Q: What does an estimate of Ce³⁺'s light (r2SCAN+U ΔSCF and a learned potential's force constants, scaled to measurement) give for CaWO4 [I41/a]?
A: The estimated photon energy of 5d → 4f emission from trivalent cerium is 3.03 eV.

Task: estimate the an estimate of Ce³⁺'s light (r2SCAN+U ΔSCF and a learned potential's force constants, scaled to measurement) result for hexagonal Na$_{3}$La$_{9}$O$_{27}$B$_{8}$ [P-62m].
Answer: estimated photon energy of 5d → 4f emission from trivalent cerium 2.48 eV

Q: What does an estimate of Ce³⁺'s light (r2SCAN+U ΔSCF and a learned potential's force constants, scaled to measurement) give for SrSiO3 [P-1]?
A: The estimated photon energy of 5d → 4f emission from trivalent cerium is 3.46 eV.

Task: estimate the an estimate of Ce³⁺'s light (r2SCAN+U ΔSCF and a learned potential's force constants, scaled to measurement) result for monoclinic Al$_{4}$SrO$_{7}$ [C2/c].
Answer: estimated photon energy of 5d → 4f emission from trivalent cerium 3.80 eV